Calculated properties

Crystal & Case & Method & Remark & Log10 of the net rate per site in s⁻¹, ignoring competing reactions (150 °C) & Log10 of the net rate per site in s⁻¹, ignoring competing reactions (250 °C) & Log10 of the net rate per site in s⁻¹, ignoring competing reactions (350 °C) \\
\hline
amorphous SiO2 with 4.1 OH per nm² & reaction Ru(tmm)(CO)3 → Ru(tmm)(CO)2* + CO (Ru(tmm)(CO)3 = tricarbonyl(trimethylenemethane)ruthenium) at a full inhibitor layer of (dimethylamino)trimethylsilane (bound by SiMe3(NMe2) + H* → SiC3H9* + C2H7N; 2.8 per nm²), less one molecule per cell,, 1.45 nm² cell, gas at 10 Pa & transition-state theory on ωB97M-V//r2SCAN+rVV10 & not checked against measurements; one patch of a glass that a learned potential made; the slab has a lower form; with estimated vibrations & -14.6 & -12.2 & -10.5 \\